Computed values

* 36H-SiC, biaxial ε∥ = -0.5%, (0001) plane: Vashishta (force field) strain energy 0.739 meV per atom, average in-plane normal stress (+ tensile, − compressive) -2.325 GPa
* Sr2Cu2Al [R-3m], biaxial ε∥ = -1.2%, (0001) plane: r2SCAN meta-GGA (remark: doubtful) strain energy 3.361 meV per atom